DFT results

IrSi [Pnma], anti-site disordering, degree of long-range order η = 0.50, 1 for perfect order, 0 for a random alloy by GGA-PBEsol (remark: the lattice partly rebuilt itself on relaxing; a cell changed shape, which a film might not allow; not fully relaxed) → typical distance from Ir to the nearest Ir 2.74 Å, typical distance from Ir to the nearest Si 2.35 Å, typical distance from Si to the nearest Si 2.59 Å